First-principles data

At the r2SCAN+rVV10 level, Sc(NH3)Cl3 in #2 shows an electron effective mass for density of states calculations of 7.5 m_0, a 300 K effective density of conduction-band states NC of 5.1e+20 per cm³, an energy separation between the two lowest conduction bands of 0.00 eV, a hole effective mass mh* of 2.2 m_0, a DOS effective mass m*_DOS (holes) of 3.8 m_0 and a valence band effective density of states Nv at room temperature of 1.9e+20 per cm³. According to r2SCAN+U, CoTeO3 in #62 has an electron effective mass for density of states calculations of 9.2 m_0, a 300 K effective density of conduction-band states NC of 7e+20 per cm³, an energy separation to the next conduction band of the same spin of 0.00 eV, a hole effective mass mh* of 2.3 m_0, a DOS effective mass m*_DOS (holes) of 3.4 m_0 and a valence band effective density of states Nv at room temperature of 1.6e+20 per cm³. At the r²SCAN level, Rb3Zn2PdF9 in #164 shows an electron effective mass for density of states calculations of 3.5 m_0, a 300 K effective density of conduction-band states NC of 1.7e+20 per cm³, an energy separation to the next conduction band of the same spin of 0.13 eV, a hole effective mass mh* of 3.2 m_0, a DOS effective mass m*_DOS (holes) of 7.8 m_0 and a valence band effective density of states Nv at room temperature of 5.4e+20 per cm³. According to r2SCAN+rVV10, C9H17NO6 in #4 has an electron effective mass for density of states calculations of 9.0 m_0, a 300 K effective density of conduction-band states NC of 6.8e+20 per cm³, an energy separation between the two lowest conduction bands of 0.00 eV, a hole effective mass mh* of 7.7 m_0, a DOS effective mass m*_DOS (holes) of 10 m_0 and a valence band effective density of states Nv at room temperature of 8.3e+20 per cm³. According to r2SCAN+rVV10, Ba3B2Se6 in #12 has an electron effective mass for density of states calculations of 2.1 m_0, a 300 K effective density of conduction-band states NC of 7.7e+19 per cm³, an energy separation between the two lowest conduction bands of 0.17 eV, a hole effective mass mh* of 0.56 m_0, a DOS effective mass m*_DOS (holes) of 1.1 m_0 and a valence band effective density of states Nv at room temperature of 2.9e+19 per cm³. At the r2SCAN+rVV10 level, C2H3N3OS in #2 shows an electron effective mass for density of states calculations of 5.4 m_0, a 300 K effective density of conduction-band states NC of 3.2e+20 per cm³, an energy separation between the two lowest conduction bands of 0.04 eV, a hole effective mass mh* of 18 m_0, a DOS effective mass m*_DOS (holes) of 11 m_0 and a valence band effective density of states Nv at room temperature of 9.7e+20 per cm³. According to r²SCAN, SrYIO6 in P-31c has an electron effective mass for density of states calculations of 0.72 m_0, a 300 K effective density of conduction-band states NC of 1.5e+19 per cm³, an energy separation between the two lowest conduction bands of 0.36 eV, a hole effective mass mh* of 6.5 m_0, a DOS effective mass m*_DOS (holes) of 10 m_0 and a valence band effective density of states Nv at room temperature of 8.2e+20 per cm³. According to r2SCAN+rVV10, Na2TlBiCl6 in R3 has an electron effective mass for density of states calculations of 12 m_0, a 300 K effective density of conduction-band states NC of 1e+21 per cm³, an energy separation between the two lowest conduction bands of 0.02 eV, a hole effective mass mh* of 1.9 m_0, a DOS effective mass m*_DOS (holes) of 1.8 m_0 and a valence band effective density of states Nv at room temperature of 5.9e+19 per cm³. According to r²SCAN, Li3Mg2SbO6 in #12 has an electron effective mass for density of states calculations of 0.55 m_0, a 300 K effective density of conduction-band states NC of 1e+19 per cm³, an energy separation between the two lowest conduction bands of 3.18 eV, a hole effective mass mh* of 2.7 m_0, a DOS effective mass m*_DOS (holes) of 11 m_0 and a valence band effective density of states Nv at room temperature of 9e+20 per cm³. At the r2SCAN+U level, AlVO3 in #2 shows an electron effective mass for density of states calculations of 13 m_0, a 300 K effective density of conduction-band states NC of 1.1e+21 per cm³, an energy separation to the next conduction band of the same spin of 0.37 eV, a hole effective mass mh* of 8.4 m_0, a DOS effective mass m*_DOS (holes) of 12 m_0 and a valence band effective density of states Nv at room temperature of 1.1e+21 per cm³. At the r2SCAN+rVV10 level, C12H4Br4O2 in P21/c shows an electron effective mass for density of states calculations of 6.7 m_0, a 300 K effective density of conduction-band states NC of 4.4e+20 per cm³, an energy separation between the two lowest conduction bands of 0.00 eV, a hole effective mass mh* of 2.7 m_0, a DOS effective mass m*_DOS (holes) of 4.1 m_0 and a valence band effective density of states Nv at room temperature of 2.1e+20 per cm³. At the r²SCAN level, NdOBr in P4/nmm shows an electron effective mass for density of states calculations of 1.3 m_0, a 300 K effective density of conduction-band states NC of 3.8e+19 per cm³, an energy separation between the two lowest conduction bands of 0.00 eV, a hole effective mass mh* of 2.0 m_0, a DOS effective mass m*_DOS (holes) of 2.5 m_0 and a valence band effective density of states Nv at room temperature of 1e+20 per cm³.